MS-PBEl run on GeSi11C2 (Cm), neutral Si-on-C antisite (site 2 of 2), 28-atom cell finished: density of states N(E) averaged over approximately EF ± 0.4 eV = 0.034 states/eV per atom
GGA-PBEsol run on ScCr2Te4 (C2/m) finished: lattice parameter a = 14.49 Å, lattice constant b = 3.941 Å, cell length c = 6.976 Å, density = 6.268 g cm⁻³, average nearest-neighbor distance = 2.732 Å, interaxial angle β in the conventional cell = 118.7 °
r²SCAN run on tetragonal tantalum tungsten boride Ta₂WB₂ (P4/mbm), (100) slab, 9.1 Å film finished: work function = 4.24 eV
PBEsol+DMFT run on cubic Ti-Mn-Fe-Al compound TiMnFeAl (F-43m) finished: computed band-gap energy = 0.00 eV
r²SCAN run on Mg3PtAu2 (P4/mmm), (110) surface, 4.5 Å film finished: computed band-gap energy = 0.00 eV
r2SCAN+SOC run on rhombohedral Zr₆BI₁₂ (R-3), Pb_{Zr} defect, 1 in 12 (remark: doubtful: the average over energy may be far from the value at the Fermi level itself, and can even change the other way) finished: density of states N(E) averaged over approximately EF ± 0.4 eV = 0.101 states/eV per atom
LDA run on HfTa5W6 (Immm), (001) surface, 6.8 Å film finished: density of states N(E) averaged over approximately EF ± 0.2 eV = 1.001 states/eV per atom
r²SCAN run on NbWMo6 (P4/mmm) finished: density of states N(E) averaged over approximately EF ± 0.4 eV = 0.469 states/eV per atom
LDA run on BaCu2Si (P63/mmc), (11-20) surface, 10.3 Å film finished: work function = 2.44 eV
r²SCAN run on cubic Ta-Fe compound Ta₃Fe (Pm-3n), neutral Ta_{Fe} defect, 32-atom cell finished: density of states N(E) averaged over approximately EF ± 0.4 eV = 0.734 states/eV per atom
WC run on tetragonal Mg-Au-Zn compound Mg₂Au₉Zn (P4/mmm) (remark: doubtful) finished: density of states N(E) averaged over approximately EF ± 0.4 eV = 0.295 states/eV per atom
r²SCAN run on monoclinic BaSrNb₄O₁₂ (SBN50) (P2/m) (remark: doubtful: the cell and its end members may not have kept one structure) finished: enthalpy of mixing ΔH_mix from the Pbam end members BaNb₂O₆ and SrNb₂O₆ = 3.582 meV/atom
r²SCAN run on orthorhombic lanthanum rhodium boride La₂Rh₅B₄ (Fmmm) finished: formation energy = -0.77 eV/atom
HSE run on monoclinic silver cadmium gallium telluride AgCdGaTe₃ (Cc) finished: computed band-gap energy = 0.83 eV
r²SCAN run on tetragonal Ta-Pd compound TaPd (P4/mmm) finished: density of states N(E) averaged over approximately EF ± 0.2 eV = 0.733 states/eV per atom, average Fermi velocity = 5.512 10⁵ m/s
HSE run on monoclinic zirconium tantalum carbide Zr₃Ta₂C₅ (C2/m), (100) slab, 9.3 Å film finished: density of states N(E) averaged over approximately EF ± 0.2 eV = 0.339 states/eV per atom